* product complex of the gas-phase abstraction Ni(tmeda)Cl2 + NH2 → Ni(CH3N(CH2)CH2CH2N(CH3)CH3)Cl2 + NH3, doublet; tmeda: tetramethylethylenediamine: ωB97X-D3(BJ) (remark: spin-contaminated) r_C–H (bond cleaved in the reaction) 3.22 Å, C-H Mayer bond order (bond broken by the reaction) 0.00, r(N–H) for the bond made in the reaction 1.01 Å, bond order (Mayer) of the N–H bond formed on going from reactants to products 0.96
* bare anatase TiO2(101), surface Ti atom (bonded to 5 O, and to O of the adsorbate; 0.7 Å below the adsorbate-free surface's top heavy atom) beside intact adsorbed SiMe3(OMe), coverage 0.86 per nm²: PBEsol ΔSCF on r2SCAN+rVV10 geometries (remark: its lab check passed, but had no case like this; its calibration, in a metal, may not carry over; less sure, as electrons probably drifted into a level that the hole pulls down; less sure for a transition metal in a compound) Ti 2p3/2 core ionization energy (relative to the vacuum level of the surface with no adsorbate, calibrated using one experimental peak) 463.01 eV
* bond-breaking step HCOOH* → COOH* + H* on chlorine-precovered molybdenum (321), 7.2 Cl nm⁻², 1.11 nm² surface supercell: harmonic transition-state theory on optB88-vdW//rev-vdW-DF2 (remark: the same calculation in rev-vdW-DF2 missed its lab check on clean surfaces' barriers; the barrier may be too high, as the path starts above the reactants' lowest state) log10 of the reverse rate coefficient in s⁻¹ per surface site at 300 °C, for unit coverages of the reacting species 2.6
* interstitial B at the (111) twin boundary in MnP-type NiSi, 0.88 solute atoms per nm²: DFT-r2SCAN minimum B-Ni distance 2.00 Å, minimum B-Si distance 2.11 Å, additional expansion perpendicular to the boundary plane vs. the clean boundary 0.05 Å
* Ru in P63/mmc, cleavage through a sheet of Pd on Ru sites in the (0001) plane, 3.95 Pd per nm² or 1 per 4 primitive cells of the plane, neutral cell, cut between atomic planes 2.13 Å apart, with Pd on the relaxed surface after cleaving: DFT-r2SCAN WF (of the face with Pd) 5.0 eV
* non-crystalline In-Zn oxide of metal composition In:Zn = 1:1, Zn atom (bonded to 4 O; 2.85 Å from the defect) at an O vacancy holding two H (charge +2; as one H on metal and a hydroxyl; the missing O was bonded to 3 In and 1 Zn; nearest metals Zn at 1.8 Å, In at 2.2 Å, In at 2.3 Å, In at 2.8 Å and In at 3.0 Å): DFT-r2SCAN (remark: not checked against measurements; a learned potential made the glass; without the cell's charged background, about 0.2 eV higher per unit of positive charge; with the core hole its sign may differ) initial-state zinc 1s core-electron binding energy minus its mean value in the film without defects 0.05 eV, ΔEB(Zn 1s, initial state) with respect to the same site in the defect-free cell -0.02 eV
* 2H-WS₂, carbon-nitrogen pair (C_S–N_S), 2H polytype, at the measured lattice, charge -1, C3v symmetry, local vibrational mode: the 2nd highest of 4, shared by the defect's C and N: RPBE wave number within the harmonic approximation 627 cm^-1
* product complex of the gas-phase ligand exchange Ir(acac)(cod) + AlCl3 → Ir(cod)Cl + Al(acac)Cl2, singlet; acac: acetylacetonate, cod: 1,5-cyclooctadiene: PW6B95-D3(BJ)//ωB97X-D3(BJ) (remark: not checked against measurements) 298 K enthalpy referenced to the isolated reactants -198.6 kJ/mol
* Si₃H₈* → SiH₃SiHSiH₃* + H* on Si-terminated C54-TiSi₂(111) with 8.8 Br/nm² preadsorbed, 1.36 nm² surface supercell: harmonic transition-state theory on rev-vdW-DF2 (remark: this method missed its lab check on clean surfaces' barriers; the surface itself rearranges; the layer rearranges into a lower form than its reference; it may split as it lands; the layer has a lower arrangement that the search missed; counts from the reactant's rearranged layer; the top may be too high, as its layer is in a higher form than the reactant's; the search may have missed a lower arrangement of the layer; may include a further rebuilding of the surface; the layer is metastable) log10 of the forward rate constant in s⁻¹ at 200 °C -9.3, log10 of the forward rate constant in s⁻¹ at 300 °C -5.7, log10 of the forward rate constant in s⁻¹ at 400 °C -3.2
* N2H4 adsorbed on Rh(211) precovered with 1.7 (MeCp) per nm², 1.78 nm² cell: rev-vdW-DF2 (remark: the layer has a lower arrangement that the search missed) Bader charge on the adsorbate (net) 0.20 e, adsorbate-induced work function change -0.54 eV, largest harmonic frequency of the adsorbed species 3415 cm^-1
* gas-phase dissociation ScCp2(SH)⁺ → ScCp(SH)⁺ + Cp: ωB97M-V//ωB97X-D3(BJ) (remark: not checked against measurements) dissociation energy at 0 K 2.38 eV
* ZnGaInO₄ in P2/m, nitrogen-vacancy pair (N_O–V_In), Ga and Zn ordered in rows, charge +1, spin 1/2, on the In site with 6 O at a mean 2.19 Å and the O site with 1 Ga and 3 In at a mean 2.15 Å, about C1 symmetry, nucleus: N with 2 O at 1.37 to 1.38 Å, part of the defect and with the most spin: DFT-HSE06 ¹⁴N A-tensor eigenvalue of smallest magnitude 0.29 MHz, ¹⁴N principal hyperfine coupling constant (middle by magnitude) 2.50 MHz, principal ¹⁴N hyperfine coupling constant of largest magnitude 132 MHz, core spin-polarisation contribution to the ¹⁴N Fermi contact term -42.5 MHz